crystal  space group  case  functional  result
PtMnCdCuO6  Pmma, No. 51  temperature: 300  Boltzmann equation in r2SCAN+rVV10  mode-averaged phonon linewidth normalized by frequency at 300 K in r2SCAN with van der Waals corrections 0.9 %; off-diagonal fraction κ_OD/κ_L at 300 K (BTE, r2SCAN) 1.93 %
K2Cd2Te3  C2/c  temperature: 300  Boltzmann equation in r2SCAN+rVV10  mode-averaged phonon linewidth normalized by frequency at 300 K in r2SCAN with van der Waals corrections 10.4 %
SnBeRb2Te4  C2/c, No. 15  temperature: 300  Boltzmann equation in r2SCAN+rVV10  mode-averaged phonon linewidth normalized by frequency at 300 K in r2SCAN with van der Waals corrections 9.7 %
CdCs2GeO4  Pca21, No. 29  temperature: 300  Boltzmann equation in r2SCAN+rVV10  mode-averaged phonon linewidth normalized by frequency at 300 K in r2SCAN with van der Waals corrections 24.1 %
B2OS2  P-3m1, No. 164  temperature: 300  Boltzmann equation in r2SCAN+rVV10  mode-averaged phonon linewidth normalized by frequency at 300 K in r2SCAN with van der Waals corrections 1.1 %; off-diagonal fraction κ_OD/κ_L at 300 K (BTE, r2SCAN) 0.00 %
InHgCsSe3  C2/c, No. 15  temperature: 300  Boltzmann equation in r2SCAN+rVV10  mode-averaged phonon linewidth normalized by frequency at 300 K in r2SCAN with van der Waals corrections 9.7 %
W2NiSe4Cl2  P-3m1, No. 164  temperature: 300  Boltzmann equation in r2SCAN+rVV10  mode-averaged phonon linewidth normalized by frequency at 300 K in r2SCAN with van der Waals corrections 0.4 %; off-diagonal fraction κ_OD/κ_L at 300 K (BTE, r2SCAN) 0.35 %
VSbO3  R-3, No. 148  temperature: 300  Boltzmann equation in r2SCAN+rVV10  mode-averaged phonon linewidth normalized by frequency at 300 K in r2SCAN with van der Waals corrections 1.1 %; off-diagonal fraction κ_OD/κ_L at 300 K (BTE, r2SCAN) 0.80 %
Bi2CdCa2  Pm, No. 6  temperature: 300  Boltzmann equation in r2SCAN+rVV10  mode-averaged phonon linewidth normalized by frequency at 300 K in r2SCAN with van der Waals corrections 3.5 %; off-diagonal share of the phonon thermal conductivity at 300 K (r2SCAN including dispersion interactions) 35 %
HfMnSi2Se6  R3, No. 146  temperature: 300  Boltzmann equation in r2SCAN+rVV10  mode-averaged phonon linewidth normalized by frequency at 300 K in r2SCAN with van der Waals corrections 1.6 %; off-diagonal fraction κ_OD/κ_L at 300 K (BTE, r2SCAN) 2.93 %
Sb6Te2Se  P-3m1, No. 164  temperature: 300  Boltzmann equation in r2SCAN+rVV10  mode-averaged phonon linewidth normalized by frequency at 300 K in r2SCAN with van der Waals corrections 1.9 %; off-diagonal fraction κ_OD/κ_L at 300 K (BTE, r2SCAN) 2.66 %
silver aluminum selenide (AgAlSe2)  P213, No. 198  temperature: 300  Boltzmann equation in r2SCAN+rVV10  mode-averaged phonon linewidth normalized by frequency at 300 K in r2SCAN with van der Waals corrections 17.9 %
AlBa11As9  Iba2, No. 45  temperature: 300  Boltzmann equation in r2SCAN+rVV10  mode-averaged phonon linewidth normalized by frequency at 300 K in r2SCAN with van der Waals corrections 3.5 %; off-diagonal share of the phonon thermal conductivity at 300 K (r2SCAN including dispersion interactions) 42 %
SnRb2SiTe4  P21/c, No. 14  temperature: 300  Boltzmann equation in r2SCAN+rVV10  mode-averaged phonon linewidth normalized by frequency at 300 K in r2SCAN with van der Waals corrections 8.1 %
Hg2TeI2  P212121, No. 19  temperature: 300  Boltzmann equation in r2SCAN+rVV10  mode-averaged phonon linewidth normalized by frequency at 300 K in r2SCAN with van der Waals corrections 23.0 %
Tl2SnSiTe4  P21/c  temperature: 300  Boltzmann equation in r2SCAN+rVV10  mode-averaged phonon linewidth normalized by frequency at 300 K in r2SCAN with van der Waals corrections 10.6 %
Cd3Ag2SiSe6  Cc, No. 9  temperature: 300  Boltzmann equation in r2SCAN+rVV10  mode-averaged phonon linewidth normalized by frequency at 300 K in r2SCAN with van der Waals corrections 10.3 %
Sn2BNSe2  P21, No. 4  temperature: 300  Boltzmann equation in r2SCAN+rVV10  mode-averaged phonon linewidth normalized by frequency at 300 K in r2SCAN with van der Waals corrections 3.0 %; off-diagonal fraction κ_OD/κ_L at 300 K (BTE, r2SCAN) 4.24 %